Computed values

## amorphous indium zinc oxide with an atomic In:Zn ratio of 1:2, Zn atom (bonded to 4 O; 3.82 Å from the defect) at an O vacancy (charge +2; the missing O was bonded to 2 In and 1 Zn; nearest metals In at 2.1 Å, Zn at 2.2 Å, In at 2.3 Å, Zn at 2.6 Å and Zn at 3.2 Å)
HSE06 on r2SCAN geometries results
remark: such values missed their lab check; a learned potential made the glass
⁶⁷Zn quadrupole coupling C_Q (eQV_zz/h): 15.8 MHz

## amorphous gallium zinc oxide with an atomic Ga:Zn ratio of 1:5, Zn atom (bonded to 3 O and 1 H; to 4 O without the defect; 1.67 Å from the defect) at an O vacancy holding one H (charge +1; as H on metal; the missing O was bonded to 4 Zn; nearest metals Zn at 1.9 Å, Zn at 2.0 Å, Zn at 2.0 Å, Zn at 2.4 Å and Zn at 3.1 Å)
r2SCAN results
remark: such values missed their lab check; a learned potential made the glass
⁶⁷Zn quadrupole coupling C_Q (eQV_zz/h): -18.0 MHz
asymmetry parameter of the nuclear quadrupole interaction: 0.71

## amorphous indium zinc oxide with an atomic In:Zn ratio of 1:5, Zn atom (with a share of the trapped electrons; neighbours O at 1.96, 1.98 and 1.99 Å; nearest metal Zn at 2.34 Å; 4.86 Å from the defect) at interstitial H (charge -1; as a hydroxyl; nearest metals Zn at 2.3 Å, Zn at 2.3 Å, Zn at 2.6 Å, In at 2.6 Å and In at 2.6 Å)
LAK on r2SCAN geometries results
remark: such values missed their lab check; a learned potential made the glass; metals trap two of the electrons, and in HSE06 such forms are almost never as stable as charge +1
⁶⁷Zn quadrupole coupling C_Q (eQV_zz/h): 9.6 MHz
asymmetry parameter of the nuclear quadrupole interaction: 0.85

## amorphous gallium zinc oxide with an atomic Ga:Zn ratio of 1:1, Zn atom (bonded to 4 O; 3.69 Å from the defect) at an O vacancy (charge 0; the missing O was bonded to 3 Ga; nearest metals Ga at 1.5 Å, Ga at 1.9 Å, Ga at 2.1 Å, Zn at 3.2 Å and Zn at 3.6 Å)
HSE06 on r2SCAN geometries results
remark: such values missed their lab check; a learned potential made the glass; includes a lasting rearrangement of the glass
⁶⁷Zn quadrupole coupling C_Q (eQV_zz/h): -17.6 MHz

## amorphous gallium zinc oxide with an atomic Ga:Zn ratio of 1:2, Zn atom (bonded to 4 O; 3.53 Å from the defect) at an O vacancy (charge +2; the missing O was bonded to 1 Ga and 2 Zn; nearest metals Zn at 1.7 Å, Ga at 2.6 Å, Zn at 3.1 Å, Zn at 3.2 Å and Ga at 3.3 Å)
r2SCAN results
remark: such values missed their lab check; a learned potential made the glass
⁶⁷Zn quadrupole coupling C_Q (eQV_zz/h): 26.8 MHz
asymmetry parameter of the nuclear quadrupole interaction: 0.34